DFT results

## cleavage of Al(C$_{2}$H$_{5}$)$_{2}$F* into Al(C$_{2}$H$_{5}$)$_{2}$* + F* on a D0₂₃ ZrAl$_{3}$(110) slab terminated by Al
RPBE//rev-vdW-DF2 results
remark: a reactant or product has no intact minimum
reaction barrier measured from the adsorbed reactant: 0.42 eV
apparent activation barrier, referenced to the gas-phase reactant: -0.29 eV

## dissociation of adsorbed MoF$_{5}$ into adsorbed MoF$_{4}$ and F on C$_{2}$H$_{5}$-precovered Mo(110) (3.6 C$_{2}$H$_{5}$ per nm²), 1.12 nm² surface supercell
rev-vdW-DF2 results
remark: this method missed its lab check on clean surfaces' barriers; it may split as it lands
reaction barrier measured from the adsorbed reactant: 0.36 eV

## the reaction AlHCl* → AlCl* + H* on Al/Cu-terminated η2-CuAl(001) (axes b < c < a)
optB88-vdW//rev-vdW-DF2 results
remark: the same calculation in rev-vdW-DF2 missed its lab check
reaction barrier measured from the adsorbed reactant: 0.78 eV

## the reaction Ru(C2H5)Cp(CO)2* → Ru(C2H4)Cp(CO)2* + H* on Ru(10-15) precovered with 11.8 H per nm², 1.69 nm² cell
r2SCAN+rVV10//rev-vdW-DF2 results
remark: the same calculation in rev-vdW-DF2 missed its lab check on clean surfaces' barriers; the barrier may be too high, as the path starts above the reactants' lowest state
reaction barrier measured from the adsorbed reactant: 1.35 eV
apparent activation barrier, referenced to the gas-phase reactant: -1.24 eV

## TaF$_{5}$* → TaF$_{4}$* + F* on Al-terminated Al$_{3}$Ta(110) with 17.2 Al/nm² preadsorbed, 1.4 nm² surface supercell
r2SCAN+rVV10//rev-vdW-DF2 results
remark: the same calculation in rev-vdW-DF2 missed its lab check on clean surfaces' barriers
reaction barrier measured from the adsorbed reactant: 0.32 eV
apparent activation barrier, referenced to the gas-phase reactant: -0.79 eV
ΔE$_{a}$,app (covered − clean), with gas-phase reference states: 1.64 eV

## reaction Rh(cod)(Cp)* → Rh(cyclo[CCHCHCHCH])(cod)* + H* on Rh(211) precovered with 11.2 H per nm², 1.78 nm² cell, cod: 1,5-cyclooctadiene
rev-vdW-DF2 results
remark: this method missed its lab check on clean surfaces' barriers; an adsorbate's ring lies on the surface, and has nearly left its metal
reaction barrier measured from the adsorbed reactant: 1.15 eV

## HCN* dissociation to CN* + H* at the (111) surface of platinum
optB88-vdW//rev-vdW-DF2 results
remark: the same calculation in rev-vdW-DF2 missed its lab check
reaction barrier measured from the adsorbed reactant: 1.08 eV
apparent activation barrier, referenced to the gas-phase reactant: 0.01 eV

## OC(O)CFO* dissociation to CFC(O)O* + O* at the (100) surface of iridium
r2SCAN+rVV10//rev-vdW-DF2 results
remark: the same calculation in rev-vdW-DF2 missed its lab check
reaction barrier measured from the adsorbed reactant: 0.79 eV

## elementary step Mo(HBr)(NH)Br* → Mo(NH)Br* + HBr* on the Mo/N termination of β-Mo$_{2}$N(001)
rev-vdW-DF2 results
remark: this method missed its lab check; the program warned about an electronic state
reaction barrier measured from the adsorbed reactant: 0.64 eV

## reaction SiH3Cl* → SiH3* + Cl* on Si-terminated PtSi(011) (axes b < a < c) precovered with 3.8 CH3 per nm², 1.58 nm² surface supercell
r2SCAN+rVV10//rev-vdW-DF2 results
remark: the same calculation in rev-vdW-DF2 missed its lab check on clean surfaces' barriers
reaction barrier measured from the adsorbed reactant: 0.51 eV
reverse activation barrier from the separately adsorbed products: 2.15 eV
apparent activation barrier, referenced to the gas-phase reactant: 0.12 eV
ΔE$_{a}$,app (covered − clean), with gas-phase reference states: 0.05 eV

## reaction ScCp2Cl* → ScCpCl* + (Cp)* on Sc/Si-terminated ScSi(010) (axes c < a < b)
rev-vdW-DF2 results
remark: this method missed its lab check; DFT didn't follow the whole path
reaction barrier measured from the adsorbed reactant: 0.37 eV
apparent activation barrier, referenced to the gas-phase reactant: -2.09 eV

## NbBr$_{5}$* → NbBr$_{4}$* + Br* on Si-terminated NbSi$_{2}$(10$\bar{1}$2) with 13.7 Si/nm² preadsorbed, 1.53 nm² surface supercell
RPBE//rev-vdW-DF2 results
remark: the surface itself rearranges; the layer has a lower arrangement that the search missed; the barrier may be too high, as the path starts above the reactants' lowest state
reaction barrier measured from the adsorbed reactant: 0.57 eV